DFT results

At the rev-vdW-DF2//r2SCAN+rVV10 level, AlMe3 adsorbed on bare Si(100), with buckled dimers (p(2×2)) (coverage 0.85 per nm², reacted: split into AlC2H6 (on Si) and CH3 (on Si), 1 Al-C bond opened) (remark: the same calculation in r2SCAN+rVV10 missed its lab check; counts from the monomer, though the vapour can be largely dimers) shows an E_ads for reactive adsorption from the gas phase (negative if exothermic) of -2.58 eV.
According to rev-vdW-DF2//r2SCAN+rVV10, SiCl2 on bare alpha-Al2O3(0001) (coverage 0.73 per nm², reacted: split into Si (on O) and 2 × Cl (on Al), 2 Si-Cl bonds opened) (remark: not checked against measurements) has an E_ads for reactive adsorption from the gas phase (negative if exothermic) of -3.88 eV.
According to rev-vdW-DF2//r2SCAN+rVV10, AlMe3 adsorbed on α-cristobalite SiO2(101) with 4.9 Cl per nm² (coverage 0.61 per nm², reacted: split into AlC2H6Cl (with Cl from the surface, unbound) and CH3 (on Si), 1 Al-C bond opened) (remark: not checked against measurements; counts from the monomer, though the vapour can be largely dimers; other products may be lower) has an E_ads for reactive adsorption from the gas phase (negative if exothermic) of -1.39 eV.
According to RPBE-D3//r2SCAN+rVV10, InMe3 adsorbed on bare Ge(100), with buckled dimers (p(2×2)) (coverage 0.78 per nm², reacted: split into InC2H6 (on Ge) and CH3 (on Ge), 1 In-C bond opened) (remark: the same calculation in r2SCAN+rVV10 missed its lab check) has an E_ads for reactive adsorption from the gas phase (negative if exothermic) of -1.95 eV.